DFT results

MnKF<sub>3</sub> in I4/mcm by r²SCAN+U -> minimum manganese–fluorine bond distance d<sub>min</sub> 2.11 Å, minimum potassium–fluorine bond distance d<sub>min</sub> 2.76 Å
La5Mg4In in P4/mmm by DFT (r2SCAN) -> minimum lanthanum–indium bond distance d<sub>min</sub> 3.42 Å, minimum lanthanum–magnesium bond distance d<sub>min</sub> 3.42 Å
Ag<sub>14</sub>CuMg in Amm2 by DFT (r2SCAN) -> minimum copper–silver bond distance d<sub>min</sub> 2.83 Å, shortest Ag–Ag distance 2.85 Å, minimum magnesium–silver bond distance d<sub>min</sub> 2.85 Å
Zn<sub>4</sub>LaBa in P6/mmm by DFT (r2SCAN) -> shortest Zn–Zn distance 2.72 Å, minimum lanthanum–zinc bond distance d<sub>min</sub> 3.13 Å, minimum barium–zinc bond distance d<sub>min</sub> 3.64 Å
Fe<sub>15</sub>V<sub>2</sub>Y<sub>2</sub> in R-3m by DFT (r2SCAN) -> shortest Fe–Fe distance 2.46 Å, shortest V–V distance 2.49 Å, minimum yttrium–iron bond distance d<sub>min</sub> 3.01 Å
InCaNaBr<sub>6</sub> in P-31c by r²SCAN+rVV10 -> minimum indium–bromine bond distance d<sub>min</sub> 2.69 Å, minimum calcium–bromine bond distance d<sub>min</sub> 2.87 Å, minimum sodium–bromine bond distance d<sub>min</sub> 2.97 Å
BiBa<sub>3</sub>P in P2<sub>1</sub>/c by r²SCAN+rVV10 -> minimum barium–phosphorus bond distance d<sub>min</sub> 3.13 Å, minimum barium–bismuth bond distance d<sub>min</sub> 3.51 Å
HoAsSe in Pnma by DFT (r2SCAN) -> shortest As–As distance 2.56 Å, minimum holmium–selenium bond distance d<sub>min</sub> 2.87 Å
PtPd<sub>2</sub>Fe<sub>3</sub> in Cmmm by DFT (r2SCAN) -> minimum iron–palladium bond distance d<sub>min</sub> 2.67 Å, minimum iron–platinum bond distance d<sub>min</sub> 2.67 Å
MgAl4 in Immm by DFT (r2SCAN) -> shortest Al–Al distance 2.81 Å, shortest Mg–Mg distance 2.89 Å
Np<sub>3</sub>YRb<sub>2</sub>O<sub>12</sub> in P-1 by r²SCAN+U -> minimum neptunium–oxygen bond distance d<sub>min</sub> 1.92 Å, minimum yttrium–oxygen bond distance d<sub>min</sub> 2.24 Å, minimum rubidium–oxygen bond distance d<sub>min</sub> 3.06 Å
C22H28K2O14 in P-1 by r²SCAN+rVV10 -> minimum hydrogen–oxygen bond distance d<sub>min</sub> 0.97 Å, minimum hydrogen–carbon bond distance d<sub>min</sub> 1.08 Å, minimum carbon–oxygen bond distance d<sub>min</sub> 1.23 Å, shortest C–C distance 1.38 Å, minimum potassium–oxygen bond distance d<sub>min</sub> 2.68 Å
MnPt2O6 in P-31m by DFT (r2SCAN) -> minimum manganese–oxygen bond distance d<sub>min</sub> 1.95 Å, minimum platinum–oxygen bond distance d<sub>min</sub> 2.00 Å
Sn<sub>3</sub>NiY<sub>3</sub>Ge<sub>2</sub> in P-62m by DFT (r2SCAN) -> minimum nickel–tin bond distance d<sub>min</sub> 2.73 Å, minimum tin–germanium bond distance d<sub>min</sub> 2.91 Å, minimum yttrium–nickel bond distance d<sub>min</sub> 2.97 Å
Ba<sub>2</sub>O<sub>2</sub>F<sub>2</sub> in C2/m by DFT (r2SCAN) -> shortest O–O distance 1.48 Å, minimum barium–fluorine bond distance d<sub>min</sub> 2.64 Å
AgCu<sub>2</sub>Pd<sub>5</sub>La<sub>2</sub> in P4/mbm by DFT (r2SCAN) -> minimum palladium–copper bond distance d<sub>min</sub> 2.53 Å, minimum lanthanum–copper bond distance d<sub>min</sub> 2.72 Å, minimum palladium–silver bond distance d<sub>min</sub> 2.87 Å